First-principles data

orthorhombic Mn5Fe (#65) | AM05 | theoretical band gap 0.00 eV
monoclinic ordered Al0.125Sc0.75In0.125N (#12) | PET-OMat-S+D3(BJ) (machine-learned potential) (remark: without LO-TO splitting) | top optical phonon 649 cm⁻¹
orthorhombic strontium zirconium selenide (#62), +1% uniaxial strain along [001] | SG4 (remark: doubtful: the gap is so narrow that the bands may be crossed or inverted) | theoretical smallest direct gap 0.138 eV
orthorhombic ordered AlP0.5As0.5 (#31), +2.4% uniaxial strain along [010] | mBJ | hole mass (harmonic mean over directions) 0.446 m_e
TiNbC (P-3m1), P-3m1 order with 12% unlike pairs | r2SCAN+rVV10 | density of states within about 0.4 eV of the Fermi level 0.673 states/eV per atom
MnP-type rhodium monogermanide | DFT-r2SCAN | longest distance from Rh to its first shell of neighbours 2.557 Å
rhombohedral MgCoSn2O6 (#146) | DFT-HSE06 | largest spin moment on one atom 2.692 μB
monoclinic SnBr2I2 (#15), at 2 GPa | DFT (LDA) (remark: doubtful) | mean electron mass 1.35 electron masses
monoclinic K2CdCl4 (#12) | DFT-HSE06 | theoretical band gap 5.08 eV
tetragonal TiSnN2H2 (#99) | DFT-PBEsol | energy of formation 0.01 eV per atom
trigonal SnPt2S3Se3 (#156) | rVV10 (remark: without LO-TO splitting) | top optical phonon 300 cm⁻¹
hexagonal hafnium(IV) telluride (#186) | rev-vdW-DF2 | energy of formation -0.81 eV per atom
delafossite LaCuO2 (R-3m), +1.5% biaxial strain in the (11-20) plane | DFT-HSE06 | theoretical smallest direct gap 4.006 eV | energy relative to the unstrained cell 4.986 meV/atom | mean in-plane stress, positive in tension 2.911 GPa
cubic Fe5Al3 (#229), +2% biaxial strain in the (001) plane, other dimensions held | MEAM (force field) | energy relative to the unstrained cell 8.641 meV/atom | mean in-plane stress, positive in tension 5.311 GPa
cubic ScPtAuAl (#216) | MACE-MPA-0 (machine-learned potential) (remark: without LO-TO splitting) | top optical phonon 238 cm⁻¹
monoclinic CuGeSiP3 (#8), -2.25% biaxial strain in the (100) plane | DFT-HSE06 | density of states within about 0.4 eV of the Fermi level 0.073 states/eV per atom